[PBEsol] LaCu2Ge2 (space group #139), point defect Zn_Ge, on 1 of 10 sublattice sites (remark: doubtful: it includes the strain energy of another functional's geometry): ΔE_sub = 0.96 eV
[PBE] FeCu3 (space group #123): cell volume per atom = 11.9 A^3/atom
[MACE-MPA-0 (machine-learned potential)] Zr4CN3 (space group #47), neutral point defect Vac_N (site 1 of 2), pure-element reservoirs, 32-atom supercell: E_f = 3.24 eV
[LDA] W (space group Im-3m), (110) surface, 11.3 Å film (remark: doubtful: it includes the strain energy of another functional's geometry): γ_surf = 3.67 J/m^2 [experiment: W (Im-3m): mean surface energy 2.9 J/m²]
[PET-OMat-S (machine-learned potential)] TiIrSi (space group Pnma), neutral Si-on-Ti antisite, 24-atom cell, from the pure elements: E_f = 3.22 eV
[SCAN] Ba4Ta2O9 (space group P63/m), neutral Ba vacancy (site 3 of 3), 30-atom cell, from the pure elements (remark: doubtful: it includes the strain energy of another functional's geometry): E_f = 9.12 eV
[optB88-vdW] TaMoSSe3 (space group #156), point defect P_Se (site 2 of 3), on 1 of 12 sublattice sites: near-Fermi-level density of states (DOS, window half-width ≈ 0.4 eV) = 0.466 states/eV per atom
[PBE] Cs2CdF4 (space group #139), (001) surface plane, t_film = 7.4 Å: γ_surf = 0.11 J/m^2
[SevenNet-0 (machine-learned potential)] KAgIn2Se2 (space group #164): formation energy from the elements = -0.57 eV per atom
[LDA] Ge2SeTe (space group #26), two-dimensional crystal, layer count 3 (remark: doubtful: the cells may differ in a second way, such as a distortion that only some of them made, so their differences needn't come from the stated change): electron affinity (EA) = 3.98 eV
[PBE] Ga3Al2Sb5 (space group #160), (11-20) surface plane, t_film = 6.5 Å (remark: doubtful: it includes the strain energy of another functional's geometry): γ_surf = 0.49 J/m^2
[PBEsol] PbLi2Sn (space group #225), (110) surface plane, t_film = 9.9 Å: computed bandgap energy = 0.00 eV
[HSE06@PBE] Cd2HgZn3Te6 (space group #156), neutral point defect Te_Zn (site 1 of 3), cell size N_atoms = 36: computed maximum gap around the Fermi energy = 0.943 eV, computed gap between the highest occupied and lowest unoccupied levels = 0.943 eV
[PBE+D3(BJ)] Bi2InSbS2Te4 (space group Pm): formation energy from the elements = -0.31 eV per atom
[rigid-ion Morse (force field)] Al4SiO8 (space group #12): polycrystalline shear modulus in the Voigt-Reuss-Hill approximation = 100.2 GPa, E_Hill = 258.1 GPa, Hill-averaged Poisson ratio = 0.288, longitudinal acoustic velocity (polycrystalline average) = 9.604 km/s, transverse sound velocity v_t of the polycrystalline aggregate = 5.237 km/s, elastic-constant Debye temperature T_D = 828.9 K
[PBEsol+D3(BJ)] Cu2S (space group #96), (001) surface plane, t_film = 7.8 Å: valence band maximum below the vacuum level = 4.72 eV
[SevenNet-0 (machine-learned potential)] Li4TiO4 (space group #63), neutral point defect Vac_Ti, pure-element reservoirs, 36-atom supercell: E_f = 15.53 eV
[r²SCAN] O3-type NaCrS2 (space group R-3m), (11-20) surface, 7.1 Å film: valence band maximum below the vacuum level = 4.58 eV
[LDA] TiTaGe2 (space group #38), (010) surface plane, t_film = 4.5 Å: near-Fermi-level density of states (DOS, window half-width ≈ 0.2 eV) = 1.015 states/eV per atom
[LDA+U] Sr2ScVO6 (space group I4/m): computed bandgap energy = 1.45 eV
[SCC-DFTB (tight binding)] Si (space group #12), neutral point defect Vac_Si (site 2 of 4), cell size N_atoms = 48: computed maximum gap around the Fermi energy = 0.795 eV, computed gap between the highest occupied and lowest unoccupied levels = 0.000 eV [experiment: undoped Si (Fd-3m): band gap 1.17 eV (0 K)]
[PBE+D3(BJ)] GaAl2Sb3 (space group Imm2), Se substituting for Sb (next to 2 Al and 2 Ga), 1 in 15 (remark: doubtful: it includes the strain energy of another functional's geometry): ΔE_sub = -0.02 eV
[PBE+D3(BJ)] 1T-HfS2 (space group #164): effective mass of electrons = 0.55 m_e
[PBEsol] BiSb3SeTe5, point defect P_Te (site 1 of 5) in a sheet, 10% P doping: vertical distance between the top and bottom atoms = 7.442 angstrom, average distance from the impurity site to the 3 nearest atoms = 2.633 angstrom, relative variation of the area per atom = -2.853 %
[PBEsol] Mg2ZnO3 (space group #71), (001) surface plane, t_film = 9.1 Å: computed lowest direct bandgap = 1.303 eV
[PBEsol] InGaN2 (space group #31), (100) surface plane, t_film = 8.5 Å: electron affinity (EA) = 4.79 eV
[SevenNet-0 (machine-learned potential)] TiInO3 (space group R3c): cell volume per atom = 11.9 A^3/atom
[rev-vdW-DF2] 1T'-MoTe2, two-dimensional crystal, 1 layer thick: near-Fermi-level density of states (DOS, window half-width ≈ 0.2 eV) = 0.261 states/eV per atom
[MACE-MPA-0 (machine-learned potential)] Sr2ZrSnO6 (space group #87), neutral point defect Vac_Sr, pure-element reservoirs, 30-atom supercell: E_f = 8.00 eV
[PBE+D3(BJ)] GaSb, neutral point defect Ga_Sb, Sb-rich case, periodic cell with 32 atoms (remark: doubtful: it includes the strain energy of another functional's geometry): E_f = 1.10 eV
[HSE06@PBE] GaAlN2 (space group #156), (11-20) surface plane, t_film = 9.5 Å: electron affinity (EA) = 3.23 eV
[PBEsol] monoclinic Ga2S3 (space group Cc): computed bandgap energy = 1.54 eV [experiment: band gap 2.8 eV]